1. low-density a-InGaZnO4 (ρ = 4.75 g/cm³), O atom (bonded to 2 In and 1 Ga; 3.38 Å from the defect) at an O vacancy holding one H (charge +1; as H on metal; the missing O was bonded to 1 In, 1 Ga and 1 Zn; nearest metals Zn at 1.8 Å, Ga at 2.2 Å, In at 2.2 Å, Ga at 3.2 Å and Zn at 3.7 Å): LAK on r2SCAN geometries (remark: such values missed their lab check; a learned potential made the glass) oxygen-17 quadrupolar coupling C_Q 4.09 MHz